{"compound": "LaNiSiN", "space_group": "P4/nmm, #129", "system": "neutral La-site vacancy, 32-atom cell", "method": "rMS-RPBEl", "density of states within about 0.4 eV of the Fermi level [states/eV per atom]": 0.436}
{"compound": "Ta6VRu", "space_group": "I4/mmm, #139", "system": "W dopant on a vanadium site, 1 in 4", "method": "DFT (PBEsol)", "substitution energy [eV]": -0.2}
{"compound": "Nb3Cr", "space_group": "Fm-3m, #225", "method": "DFT (r2SCAN)", "density of states within about 0.2 eV of the Fermi level [states/eV per atom]": 1.242, "mean Fermi velocity [10⁵ m/s]": 4.865}
{"compound": "PtCuAl", "space_group": "F-43m, #216", "system": "(110)-oriented surface, 10.2 Å film", "method": "hybrid DFT (HSE06)", "density of states within about 0.2 eV of the Fermi level [states/eV per atom]": 0.257}
{"compound": "HfTi2SiC4", "space_group": "P3m1, #156", "method": "PET-MAD-S 1.6 (machine-learned potential)", "volume [Å³ per atom]": 13}
{"compound": "Y2ZnSb4", "space_group": "P-4m2", "method": "hybrid DFT (HSE06)", "density of states within about 0.4 eV of the Fermi level [states/eV per atom]": 0.237}
{"compound": "NaLiB2C2", "space_group": "Pmm2, #25", "method": "GAM", "energy of mixing from NaBC and LiBC in the P-6m2 structure [meV/atom]": 36.26}
{"compound": "MgY5Sc4", "space_group": "P4/mmm, #123", "system": "(101)-oriented surface, 10.2 Å film", "method": "hybrid DFT (HSE06)", "work function [eV]": 3.2}
{"compound": "Zr4Co4AlGa", "space_group": "C2/m", "method": "DFT (PBEsol)", "remark": "doubtful: it relaxed to a cell whose proportions differ from the given one's by over 8%", "volume [Å³ per atom]": 15}
{"compound": "BaSn5Te6", "space_group": "C2/m, #12", "method": "hybrid DFT (HSE06)", "remark": "doubtful: it includes the strain energy of another functional's geometry", "formation energy [eV per atom]": -0.5}
{"compound": "ordered W0.1Mo0.9", "space_group": "P4/mmm, #123", "system": "(110)-oriented surface, 4.4 Å film", "method": "DFT (PBEsol)", "surface energy [J/m²]": 3.0}
{"compound": "ZrSnS2Se2", "space_group": "C2/m", "system": "Cl substituting for Se (next to 1 Sn and 2 Zr), 1 in 8", "method": "HSE06+D3(BJ)", "substitution energy [eV]": -1.2}
{"compound": "fergusonite YNbO4", "system": "La dopant on a Nb site, 1 in 4", "method": "MACE-MPA-0+D3(BJ) (machine-learned potential)", "substitution energy [eV]": 2.5}
{"compound": "L21 TaCo2Al", "system": "Sn dopant on an Al site, 1 in 8", "method": "DFT-LDA", "density of states within about 0.4 eV of the Fermi level [states/eV per atom]": 0.836, "spin polarisation near the Fermi level [%]": -9.41, "net spin moment of the cell [μB]": 10.32, "largest spin moment on one atom [μB]": 0.643}
{"compound": "Nb5Ge3", "space_group": "Fmmm, #69", "system": "Ir dopant on a Ge site (10-fold site), 1 in 12", "method": "hybrid DFT (HSE06)", "density of states within about 0.4 eV of the Fermi level [states/eV per atom]": 0.340}
{"compound": "SnSi2", "space_group": "Pm, #6", "system": "neutral Si-site vacancy (site 3 of 8), 24-atom cell, Sn-rich", "method": "optB86b-vdW", "remark": "doubtful: it includes the strain energy of another functional's geometry", "formation energy [eV]": 1.7}
{"compound": "CdZn2Se3", "system": "neutral Cd-site vacancy in a sheet, 36-atom cell, from the pure elements", "method": "DFT-LDA", "remark": "doubtful: it includes the strain energy of another functional's geometry", "formation energy [eV]": 2.3}
{"compound": "rock-salt NbC", "space_group": "Fm-3m", "system": "Bi substituting for Nb, 1 in 16", "method": "DFT (PBEsol)", "density of states within about 0.4 eV of the Fermi level [states/eV per atom]": 0.331}
{"compound": "D022 TiAl3", "system": "Zr dopant on an Al site (site 1 of 2), 1 in 27", "method": "PET-OMat-S (machine-learned potential)", "substitution energy [eV]": 0.4}
{"compound": "Pt2Ni3CuAl6", "space_group": "Cm, #8", "system": "Au dopant on a Pt site (next to 8 Al, 1 Cu, 4 Ni and 1 Pt), 1 in 6", "method": "DFT (PBEsol)", "density of states within about 0.4 eV of the Fermi level [states/eV per atom]": 0.296}
{"compound": "Y3BiO3", "space_group": "P-1", "system": "Se substituting for O (site 3 of 3), 1 in 12", "method": "r2SCAN+rVV10", "substitution energy [eV]": 3.6}
{"compound": "NpPd2Ge2", "space_group": "I4/mmm", "system": "(100) surface, 8.2 Å film", "method": "DFT-LDA", "net magnetic moment [μB per atom]": 0.8}
{"compound": "Ca4InSb", "space_group": "P4/mmm, #123", "system": "P dopant on a Sb site, 1 in 4", "method": "r2SCAN+D3(BJ)-ATM", "density of states within about 0.4 eV of the Fermi level [states/eV per atom]": 0.349}
{"compound": "Hf2N2Se", "space_group": "Immm, #71", "method": "HLE16", "remark": "doubtful", "hole mass (harmonic mean over directions) [m_e]": 1.559}